Simulation summary

VHg (P2₁/m) (same cell size and shape as VAu) was studied in DFT-PBEsol, where its electron spin polarization in an energy window around EF equals -2.75 % and its highest spin magnetic moment among all atomic sites equals 0.077 Bohr magnetons.

C₂H₇ClN₄O₅ (P2₁/c) (external pressure of 6 GPa) was studied in rVV10 (remark: without LO-TO splitting), where its highest optical phonon frequency at Γ equals 3545 1/cm.